Computed values

r²SCAN run on LaUO4 in R-3m finished: modulus of elasticity in shear = 64 GPa, Young's modulus (Y) = 172 GPa
r2SCAN+rVV10 run on BiSn2Ga in I-42d finished: modulus of elasticity in shear = 21 GPa, Young's modulus (Y) = 55 GPa
r²SCAN run on ZnTi2N in P6_3/mmc finished: modulus of elasticity in shear = 103 GPa, Young's modulus (Y) = 253 GPa
r²SCAN run on FeSi15C8N32 in P1 finished: modulus of elasticity in shear = 32 GPa, Young's modulus (Y) = 85 GPa
r²SCAN run on Ga2Cu4Sr in I4/mmm finished: modulus of elasticity in shear = 32 GPa, Young's modulus (Y) = 86 GPa
r²SCAN run on Ga3Ir2La in P6/mmm finished: modulus of elasticity in shear = 47 GPa, Young's modulus (Y) = 128 GPa
r²SCAN run on RuMo in Cmmm finished: modulus of elasticity in shear = 113 GPa, Young's modulus (Y) = 301 GPa
r2SCAN+rVV10 run on SrSn3Sb4 in Pnma finished: modulus of elasticity in shear = 22 GPa, Young's modulus (Y) = 55 GPa
r²SCAN run on BaBiO3 in Pm-3m finished: modulus of elasticity in shear = 65 GPa, Young's modulus (Y) = 165 GPa
r²SCAN run on Sc6GeSe5 in C2/m finished: modulus of elasticity in shear = 51 GPa, Young's modulus (Y) = 126 GPa
r²SCAN run on In2Te in P-3m1 finished: modulus of elasticity in shear = 16 GPa, Young's modulus (Y) = 41 GPa
r2SCAN+rVV10 run on In5AsP4 in I-4 finished: modulus of elasticity in shear = 33 GPa, Young's modulus (Y) = 85 GPa
r²SCAN run on ZnBi2O4 in P4/ncc finished: modulus of elasticity in shear = 18 GPa, Young's modulus (Y) = 49 GPa
r²SCAN run on GaZn3Sr in I4mm finished: modulus of elasticity in shear = 31 GPa, Young's modulus (Y) = 79 GPa
r²SCAN run on WSr3O6 in R-3 finished: modulus of elasticity in shear = 39 GPa, Young's modulus (Y) = 103 GPa
r²SCAN run on PdSc2Ge in P2_1/m finished: modulus of elasticity in shear = 53 GPa, Young's modulus (Y) = 135 GPa